Computed values

Task: estimate the hybrid DFT (HSE06) result for near-interface V_O, SiO2 on the polar faces of Al0.25Ga0.75N (1.8 Å into the amorphous SiO2 from interface 2, the N face, (000-1), of Al0.25Ga0.75N against SiO2, at a site bonded to 1 Ga + 1 Si) (remark: one site in one model; the defect moves or rebonds away from this site; not converged with the cell's size; this method missed its lab check).
Answer: effective correlation energy U (negative for negative-U behavior), charge state +1 -1.66 eV